Computed values

At the DFT-HSE06 level, a $\mathrm{N_{O}}$ center in hexagonal La$_2$O$_3$ (P$\bar{3}$m1, no. 164) (charge 0, spin 1/2, on the O site with 6 La at a mean 2.73 Å, about D3d symmetry, nucleus: La with 7 O at 2.36 to 2.74 Å, 4.78 Å from the atom with the most spin, mean of 6 alike) (remark: the isotropic part lacks core polarization) shows an isotropic ¹³⁹La hyperfine coupling a of 0.48 MHz and an axial ¹³⁹La hyperfine coupling b (A∥ = a + 2b) of 0.21 MHz.